Formula & Space group & Theory & Result & observed \\
\hline
germanium disulfide (GeS$_{2}$) & P4$_{2}$/nmc & DD-PBE0 & calculated energy band gap 2.39 eV & GeS2 (amorphous, glass): optical gap = 3.2 eV (approximate) \\
YTiP$_{2}$ & R$\bar{3}$m & PBEsol & directionally averaged resistivity–mean free path product 13.79 10⁻¹⁶ Ω m²; basal-plane ρλ 14.94 10⁻¹⁶ Ω m²; (ρλ)_c 11.94 10⁻¹⁶ Ω m²; Voigt-Reuss-Hill Poisson ratio ν$_{VRH}$ 0.245; polycrystalline P-wave velocity 6.823 km s⁻¹; polycrystalline transverse sound velocity 3.966 km s⁻¹ & - \\